First-principles data

Q: What does PBEsol give for Si: silicon with 1 Ge and 1 Sb added, and 3 Si removed, in charge state −1, structure 55f95a?
A: The energy difference ΔE with respect to the starting configuration is -1.11 eV.